an O vacancy holding one H in amorphous InGaZnO4 (cooled at 270 K/ps), mean over 3 sites with 2 In + 1 Ga + 1 Zn around the site by HSE06 hybrid DFT (remark: a learned potential made the glass; not checked against measurements; leaves out levels buried in the valence band; some of its traps are shallow in r2SCAN, and may ionise in a larger cell) → ε_def − E_CBM (occupied Kohn-Sham level), q = -1 -0.96 eV
an O vacancy holding one H in amorphous In-Ga-Zn oxide (In:Ga:Zn = 4:1:1), mean over sites by HISS (remark: a learned potential made the glass; not checked against measurements; leaves out levels buried in the valence band, so may be too shallow; some of its traps are shallow in r2SCAN, and may ionise in a larger cell) → ε_def − E_CBM (occupied Kohn-Sham level), q = -1 -1.22 eV